Simulation summary

| Crystal | Space group | System | Theory | Remark | Workfunction [eV] | lab value |
|---|---|---|---|---|---|---|
| TaNbN(11$\bar{2}$0) | No. 156 | 7.7 Å film | r²SCAN+SOC | - | 3.62 | - |
| RuO2 | Pa-3 | (110) surface, 3.4 Å film | GGA-PBE | - | 5.16 | RuO2 (P42/mnm): work function = 5 eV |
| Al$_2$Ru(1 1 0) | No. 225 | 4.1 Å film | optB88-vdW | - | 4.51 | - |
| TiPtSi$_2$ | - | (010) surface slab, about 9 Å thick (on the ordered crystal's own axes), with Ge for the outermost Si | r²SCAN | - | 4.67 | - |
| MnNbAs2 | - | (10-10) film, about 9 Å thick, with Bi for the outermost As | GGA-PBEsol | - | 4.49 | - |
| C | - | $\mathrm{B_{C}}$ in a sheet, under +3.2% of biaxial strain in its plane, 1 in 32 | GGA-PBE | - | 5.28 | - |
| LaBi$_3$ | - | (111) surface slab, about 9 Å thick, with Sn for the outermost Bi | GGA-PBE | - | 3.60 | - |
| CoNi$_2$Si$_6$(1 0 0) | No. 71 | 7.6 Å film | DFT-LDA | - | 5.10 | - |
| CuBiOTe(1 0 0) | No. 129 | 6.0 Å film | GGA-PBEsol | - | 3.63 | - |
| W$_3$Ge$_2$Si$_4$(0 1 0) | No. 12 | 4.6 Å film | PW91 | - | 4.52 | - |
| MnGa$_2$S$_4$ | - | two-dimensional (2D) nanosheet | GGA-PBE | doubtful | 5.65 | - |
| bcc V(1 1 0) | - | 16.7 Å film | r²SCAN | - | 4.90 | V (bcc, Im-3m): work function = 4.11 eV (photoelectric) |